Al4CuRh [I422, tetragonal], (100) surface plane, film thickness 12.0 Å by PBEsol → mean distance to the nearest neighbour 2.493 Å, distance between the film's outermost nuclei 10.47 Å, shortest distance between two atoms 2.451 Å
WTiO4 [Cmmm], (010) surface, 10.3 Å film by PBEsol → mean distance to the nearest neighbour 1.934 Å, distance between the film's outermost nuclei 9.649 Å, shortest distance between two atoms 1.840 Å
Sn2S2SeTe [Cm], sheet, 1 layer by rVV10 → mean distance to the nearest neighbour 2.707 Å, height between the outermost atoms 3.455 Å, lattice constant a 3.787 Å, lattice constant b 6.810 Å
C11b Pd2Hf, (110) surface plane, film thickness 7.3 Å by PBE → mean distance to the nearest neighbour 2.731 Å, distance between the film's outermost nuclei 4.704 Å, shortest distance between two atoms 2.730 Å
Bi3SbSeTe5 [Cm, monoclinic], (010) surface plane, film thickness 6.5 Å by PBE (remark: doubtful: the cell's symmetry or starting geometry may have kept it from a lower structure) → mean distance to the nearest neighbour 2.861 Å, distance between the film's outermost nuclei 6.123 Å
NiMnP [Pnma, orthorhombic], (010) surface plane, film thickness 3.4 Å by LDA → mean distance to the nearest neighbour 2.217 Å, distance between the film's outermost nuclei 1.977 Å, shortest distance between two atoms 2.183 Å
AlScN2, (11-20)-oriented film, film thickness ~9 Å, {110}-oriented with respect to the parent cubic axes, In in place of the outermost Al by PBE → mean distance to the nearest neighbour 2.094 Å, height between the outermost atoms 7.911 Å, distance from a replaced site to the nearest atom of the rest of the film 2.200 Å
BiSb3Te6 [Pm], sheet, 2 layers by PBE+D3(BJ) → mean distance to the nearest neighbour 3.024 Å, height between the outermost atoms 17.46 Å, mean spacing of the layers 10.02 Å
MoZrN2 [P-6m2, hexagonal], (11-20) surface plane, film thickness 4.4 Å by PBEsol → mean distance to the nearest neighbour 2.085 Å, distance between the film's outermost nuclei 3.007 Å, shortest distance between two atoms 2.006 Å
trigonal dititanium carbide [R-3m, rhombohedral], (11-20) surface plane, film thickness 6.1 Å by PBEsol → mean distance to the nearest neighbour 2.035 Å, distance between the film's outermost nuclei 4.538 Å, shortest distance between two atoms 1.999 Å
MgLuLi2 [Fm-3m], (110) surface, 7.5 Å film by PBE → mean distance to the nearest neighbour 2.947 Å, distance between the film's outermost nuclei 5.391 Å, shortest distance between two atoms 2.862 Å
trititanium pentoxide [Cmcm, orthorhombic], (001) surface plane, film thickness 14.6 Å by LDA → mean distance to the nearest neighbour 1.884 Å, distance between the film's outermost nuclei 13.37 Å, shortest distance between two atoms 1.759 Å
Sn2GeSeTe2 [P2_1/m, monoclinic], (010) surface plane, film thickness 8.7 Å by PBE → mean distance to the nearest neighbour 2.808 Å, distance between the film's outermost nuclei 6.952 Å, shortest distance between two atoms 2.595 Å
ZrSiC2 [P6_3mc, hexagonal], (11-20) surface plane, film thickness 8.3 Å by PBE → mean distance to the nearest neighbour 1.936 Å, distance between the film's outermost nuclei 6.971 Å, shortest distance between two atoms 1.791 Å
MnBaGe [P4/nmm, tetragonal], (100) surface plane, film thickness 7.9 Å by LDA (remark: doubtful: this method may have relaxed the cell to another structure than the given one) → mean distance to the nearest neighbour 2.629 Å, distance between the film's outermost nuclei 6.277 Å, shortest distance between two atoms 2.317 Å
Al2NiRu [P4/mmm, tetragonal], (110) surface plane, film thickness 6.3 Å by PBEsol → mean distance to the nearest neighbour 2.492 Å, distance between the film's outermost nuclei 4.236 Å, shortest distance between two atoms 2.417 Å
Al2CuAg [R3m, rhombohedral], (11-20) surface plane, film thickness 4.3 Å by PBE → mean distance to the nearest neighbour 2.538 Å, distance between the film's outermost nuclei 2.888 Å, shortest distance between two atoms 2.416 Å
In2Si2O7 [C2/m], (110) surface, 10.3 Å film by LDA → mean distance to the nearest neighbour 1.716 Å, distance between the film's outermost nuclei 9.450 Å, shortest distance between two atoms 1.616 Å
BiAs2Sb3Se4Te5, 2D sheet by LDA → mean distance to the nearest neighbour 2.812 Å, height between the outermost atoms 7.002 Å, lattice constant a 4.032 Å, lattice constant b 21.06 Å, mean distance from Bi to its 6 nearest neighbours 2.992 Å, mean distance from As to its 6 nearest neighbours 2.818 Å
VPt3 [Pm-3m], (111) surface, 6.7 Å film by PBEsol → mean distance to the nearest neighbour 2.671 Å, distance between the film's outermost nuclei 4.411 Å, shortest distance between two atoms 2.661 Å
zirconium titanate [I-4m2, tetragonal], (100) surface plane, film thickness 5.8 Å by LDA → mean distance to the nearest neighbour 1.884 Å, distance between the film's outermost nuclei 4.824 Å, shortest distance between two atoms 1.742 Å
B27 titanium monosilicide, (010) surface plane, film thickness 7.2 Å by LDA → mean distance to the nearest neighbour 2.420 Å, distance between the film's outermost nuclei 5.595 Å, shortest distance between two atoms 2.338 Å
alpha-ThSi2-type LaSi2 [I41/amd], (100) surface, 4.3 Å film by PBE → mean distance to the nearest neighbour 2.575 Å, distance between the film's outermost nuclei 2.759 Å, shortest distance between two atoms 2.374 Å
pyrite-type SiP2 [Pa-3], (001) surface, 5.7 Å film by PBEsol → mean distance to the nearest neighbour 2.234 Å, distance between the film's outermost nuclei 4.447 Å, shortest distance between two atoms 2.201 Å
InGaO3 [R-3, rhombohedral], (0001) surface plane, film thickness 4.7 Å by PBEsol → mean distance to the nearest neighbour 1.992 Å, distance between the film's outermost nuclei 3.038 Å, shortest distance between two atoms 1.990 Å
CdMgSTe [P3m1, trigonal], (11-20) surface plane, film thickness 6.5 Å by PBEsol → mean distance to the nearest neighbour 2.506 Å, distance between the film's outermost nuclei 4.970 Å, shortest distance between two atoms 2.368 Å
MoWTa [Fmm2, orthorhombic], (100) surface plane, film thickness 4.8 Å by PBEsol → mean distance to the nearest neighbour 2.528 Å, distance between the film's outermost nuclei 3.000 Å, shortest distance between two atoms 2.476 Å
AgIrSi2 [Pmn2_1, orthorhombic], (100) surface plane, film thickness 3.6 Å by PBEsol → mean distance to the nearest neighbour 2.402 Å, distance between the film's outermost nuclei 2.515 Å, shortest distance between two atoms 2.357 Å
Fe3Ni2 [C2/m], (001) surface, 11.0 Å film by PBE → mean distance to the nearest neighbour 2.453 Å, distance between the film's outermost nuclei 9.700 Å, shortest distance between two atoms 2.416 Å
potassium [Im-3m, cubic], (111) surface plane, film thickness 16.6 Å by PBE → mean distance to the nearest neighbour 4.453 Å, distance between the film's outermost nuclei 14.87 Å, shortest distance between two atoms 4.437 Å
Zn4CdS3Te2 [R3m, rhombohedral], (11-20) surface plane, film thickness 6.2 Å by PBE → mean distance to the nearest neighbour 2.389 Å, distance between the film's outermost nuclei 4.835 Å, shortest distance between two atoms 2.264 Å
α-cristobalite-like carbon dioxide, (100) surface plane, film thickness 6.0 Å by LDA → mean distance to the nearest neighbour 1.288 Å, distance between the film's outermost nuclei 5.727 Å, shortest distance between two atoms 1.184 Å